HSE run on rutile titanium(IV) oxide (P4_2/mnm, no. 136), Ag_{Ti}, charge 0, spin 1/2, about D2h symmetry, nucleus: Ag with 6 O at 2.00 to 2.09 Å, part of the defect and with the most spin (remark: transition-metal guests' couplings missed their lab check; this charge is never the stable one; the orbital term is left out, and may be large) finished: axial ¹⁰⁷Ag hyperfine coupling b (A∥ = a + 2b) = -27.5 MHz
PBE0-D3(BJ)//ωB97X-D3(BJ) run on product complex of the gas-phase abstraction Ni(tmeda)Cl2 + Cl → Ni(CH3N(CH2)CH2CH2N(CH3)CH3)Cl2 + HCl, doublet; tmeda: tetramethylethylenediamine (remark: not checked against measurements; spin-contaminated) finished: enthalpy at 298 K relative to the separated reactants = -131.9 kJ/mol
rev-vdW-DF2 on r²SCAN+rVV10 geometries run on one Nb atom on free-standing monolayer 1T-PtSe2 with two Se vacancies, one in each face and as close as they can be (remark: not checked against measurements; may not be converged; a trap on the path costs more to leave) finished: barrier to pass through the sheet from where it lands = 0.99 eV
HSE06 on r²SCAN geometries run on amorphous Ga-Zn oxide (Ga:Zn = 2:1), Ga atom (bonded to 5 O; 2.48 Å from the defect) at an O vacancy holding two H (charge +2; as one H on metal and a hydroxyl; the missing O was bonded to 2 Ga and 1 Zn; nearest metals Zn at 1.7 Å, Ga at 1.8 Å, Ga at 3.1 Å, Ga at 3.3 Å and Ga at 3.3 Å) (remark: such values missed their lab check; a learned potential made the glass; includes a lasting rearrangement of the glass) finished: quadrupole coupling C_Q of ⁷¹Ga = 19.2 MHz
r²SCAN on r²SCAN+rVV10 geometries run on GeS2 (amorphous), reaction Ge-S + H2 → Ge-H + H-S of one molecule with one Ge-S bond, for one representative 2.26 Å Ge–S bond, attacked Ge coordinated by 4 S, leaving S by 2 Ge, Ge–S–Ge angle 83° (remark: barely checked against measurements; a learned potential made the glass; probably about 0.2 eV too low, to judge by coupled cluster on molecules) finished: transition-state energy (relative to the free gas and the empty glass) = 2.13 eV, activation barrier (from the molecule's lowest state beside the bond) = 2.09 eV
HSE run on zirconium(IV) silicate (I4_1/amd, no. 141), nearest-neighbor N_{O}–F_{O} pair, charge +1, spin 1/2, about Cs symmetry, nucleus: O with 1 Si at 1.63 Å and 2 Zr at 2.12 to 2.33 Å, 2.99 Å from the atom with the most spin, mean of 2 alike finished: net p spin on the atom (in its PAW sphere) = 0.009 electrons
r²SCAN run on β-gallium sesquioxide, nearest-neighbor Zn_{Ga}–S_{O} pair, charge +1, on the O site with 3 Ga at 1.84 to 1.94 Å and the Ga site with 6 O at 1.94 to 2.07 Å, atom: S with 1 O at 1.71 Å, 2 Ga at 2.24 to 2.38 Å and 1 Zn at 2.65 Å, part of the defect finished: Bader charge of S (ground state) = -0.06 e
r²SCAN+rVV10 run on polar orthorhombic (Pca21) Hf0.5Zr0.5O2 with N on 3.12% of the anion sites and compensating vacancies on 1.56% of the O sites, (001) film at -2% biaxial strain, one quasi-random Hf16Zr16O61N2 cell, lowest unconstrained path found for polarization reversal in 32 formula units (remark: not checked against measurements; the path passes a structure below both polar states) finished: switching barrier = 40.3 meV per formula unit
rev-vdW-DF2 run on otherwise H-covered Si0.5Ge0.5(001)-2×1, band of the antisymmetric Ge-H stretch of GeH3 bonded to Si (4 modes per cell) at the reacting site after the step Ge2H6(g) → GeH3* + GeH3* (at the two atoms of one dimer (bare Si and bare Si)), 2.5 nm² cell (remark: the product may have lower forms) finished: mean length of the stretching bonds = 1.542 Å
ωB97M-V without VV10//ωB97X-D3(BJ) run on gaseous Cu(dmae)2, name: bis(2-dimethylaminoethoxo)copper (remark: not checked against measurements) finished: mean static electronic polarizability = 22.0 Å³
DD-RSH-CAM run on ordered In0.25Al0.75P (P-43m, no. 215), Cr_{Al}, alloy with an ordered atomic arrangement (remark: less sure for a partly filled d or f shell; this method missed its lab check) finished: transition level above valence band (0/-1) = 1.05 eV, transition level below conduction band (0/-1) = 1.50 eV
PBEsol on HSE06 geometries run on monoclinic zirconium(IV) oxide (P2_1/c, no. 14), nearest-neighbor Ga_{Zr}–F_{O} pair, charge +1, spin 1/2, on the O site with 3 Zr at a mean 2.09 Å, about C1 symmetry, nucleus: F with 2 Zr at 2.10 to 2.12 Å and 1 Ga at 2.40 Å, part of the defect, 2.78 Å from the atom with the most spin (remark: a lower, rearranged state exists; in a test radical the isotropic part was over 25% off the all-electron value) finished: isotropic ¹⁹F hyperfine coupling a = -5.93 MHz, axial ¹⁹F hyperfine coupling b (A∥ = a + 2b) = 3.98 MHz
r²SCAN run on ruthenium monosilicide (Pm-3m, no. 221), shear plane (110), shear direction [001], isotropic tension held at 2 GPa, remaining stresses relaxed, with the hydrostatically expanded crystal as the stress and strain reference (remark: past the first instability in r2SCAN) finished: lowest phonon frequency (over a small supercell's wavevectors without the translations, negative if imaginary, at 14% shear strain) = -2.46 THz, lowest phonon frequency (over a small supercell's wavevectors without the translations, negative if imaginary, at 21% shear strain) = -4.24 THz
rev-vdW-DF2 run on a single Mg adatom on bare cubic TaN(100), distorted (remark: the same calculation in r2SCAN+rVV10 missed its lab check on metal adatoms; a soft, vacancy-free slab, unlike the real crystal) finished: adsorption energy from the free atom (negative if bound) = -1.057 eV
GGA-PBEsol run on 12.5 cat% La-doped polar orthorhombic HfO2 (Pca21) with charge-compensating vacancies on 3.12% of the oxygen sites and dopants sequentially filling neighboring cation layers perpendicular to the c axis, unstressed, Hf28La4O62 simulation cell, uniform polarization switching through a tetragonal intermediate structure (remark: the same calculation in r2SCAN+rVV10 missed its lab check; the polar phase is strongly distorted; the tetragonal structure is no minimum here, so the path may pass by others; real films switch at far lower fields) finished: intrinsic coercive field from the path's steepest slope (forward) = 20.9 MV/cm, intrinsic coercive field from the path's steepest slope (backward) = 6.6 MV/cm
PBE0-D3(BJ)/SMD//B3LYP-D4 with 12 explicit outer waters run on reaction [Zn(H2O)6]²⁺ + C6H18N4 ⇌ [Zn(C6H18N4)(H2O)2]²⁺ + 4 H2O in aqueous solution, ligand, in any protonation state: triethylenetetramine (remark: the same calculation in ωB97M-V/SMD missed its lab check; the method's mean absolute error on like measurements is 3.3 log units) finished: log10 of the binding constant at 25 °C = 18.4
r²SCAN on r²SCAN+rVV10 geometries run on GaN(10-10), with one F on each top Ga and one H on each top N, N atom (in C8H25HfN4; bonded to 2 C and Hf; one of 3 alike) of reacted Hf(NMe2)4 (turned into C8H25HfN4 (with H from the slab, on F)), at a coverage of 1.01/nm² (remark: other products may be lower) finished: Bader charge of N (ground state) = -1.28 e, Bader charge of N (with the core hole, counting its charge) = -1.20 e, adsorbate's gain of Bader electrons with the core hole (which overstates the charge transfer) = 0.11, range of the initial-state N 1s shifts over the like atoms (highest less lowest) = 0.35 eV
HSE06-D3(BJ)//r²SCAN+rVV10 with a ωB97M-V cluster correction run on H-terminated Si(110) (one H per surface Si atom), etch step (*Si)(*SiH)Si(OH)2 + H2O(g) → (*SiH)Si(OH)3 + *SiH (H2O breaking the Si-Si back bond; once the site has reacted with 1 H2O), simulation box with 1.25 nm² in-plane area (remark: not checked against measurements) finished: adsorption energy before reaction (negative if bound) = -0.45 eV, reaction energy (from the separated reactants to the product) = -1.58 eV
HSE06 at r²SCAN's lattice run on 4H-carborundum, nearest-neighbor S_{C}–B_{Si} pair, 4H polytype, charge 0, C3v symmetry, atom: the defect's B, with 3 C and 1 S as neighbours finished: single-atom (Einstein) wavenumber (stiffest axis, with all other atoms held) = 705 cm-1
r²SCAN run on amorphous In-Ga-Zn oxide (In:Ga:Zn = 1:1:2), O atom (bonded to 2 Ga and 1 Zn; 3.02 Å from the defect) at interstitial H (charge -1; as a hydroxyl; nearest metals Zn at 2.5 Å, Ga at 2.5 Å, Zn at 2.6 Å, Ga at 2.7 Å and Zn at 2.8 Å) (remark: not checked against measurements; a learned potential made the glass; metals trap two of the electrons, and in HSE06 such forms are almost never as stable as charge +1; includes a lasting rearrangement of the glass; without the cell's charged background, about 0.2 eV higher per unit of positive charge; with the core hole its sign may differ) finished: initial-state O 1s binding-energy shift (relative to its element's mean in the defect-free film) = 0.15 eV, initial-state O 1s binding-energy shift (relative to the same atom without the defect) = 0.02 eV
r²SCAN run on melt-quenched amorphous InGaZnO4 (quench rate 270 K/ps), metal with the most spin at an O vacancy holding one H (charge 0; with one electron trapped on metals) (remark: not checked against measurements; a learned potential made the glass; this method's Ga and In couplings were 30 to 70% too small in two measured radicals; the isotropic part lacks core polarization; such forms are almost never the stable ones; some sites may ionize in a larger cell; some sites aren't minima in HSE06; some sites have a separate and much higher structure than the next lower charge's) finished: isotropic ¹¹⁵In hyperfine coupling (mean over 15 sites where that is In) = 5285 MHz, isotropic ¹¹⁵In hyperfine coupling (lowest of 15 sites where that is In) = 2884 MHz, isotropic ¹¹⁵In hyperfine coupling (highest of 15 sites where that is In) = 7105 MHz, scatter (1σ) of the isotropic ¹¹⁵In hyperfine coupling (over 15 sites where that is In) = 1358 MHz, isotropic ¹¹⁵In hyperfine coupling (mean over the 5 sites where it's bonded to 3 O) = 5373 MHz, isotropic ¹¹⁵In hyperfine coupling (mean over the 6 sites where it's bonded to 4 O) = 5893 MHz
RPBE//rev-vdW-DF2 run on reaction SiH3N(CH3)2* → N(CH3)2* + SiH3* on Ni-terminated δ-Ni2Si(100) (axes b < a < c) precovered with 5.7 Cl per nm², slab area 1.05 × 10⁻¹⁴ cm² per cell (remark: the layer rearranges into a higher form than its reference, and a lower one may exist) finished: energy of the transition state relative to the gas-phase reactant = 0.89 eV, energy of the transition state less that on the clean surface, both relative to the gas = 0.98 eV
rev-vdW-DF2 run on bare RuO2(110) surface, ordered monolayer of the amine C6H7N (R-NH2 → RNH2*, R = phenyl), molecules packed at 2.55 per nm², 1 to a cell (remark: r2SCAN+rVV10's magnetism here may be an artefact; without spin, though the layer may be magnetic) finished: mean number of bonds to the surface = 1 per molecule, bond length from the molecule's N to the surface's Ru = 2.17 Å
HISS run on monoclinic hafnium(IV) oxide, nearest-neighbor La_{Hf}–C_{O} pair, 3-fold Hf-coordinated O site, mean distance 2.08 Å, total magnetic moment 0 μB for q = +3 and 1 μB for q = +2 (remark: it has rearranged away from the named sites; the host also self-traps holes; such values missed their lab check) finished: emission width at 0 K (hole capture at charge +2) = 0.66 eV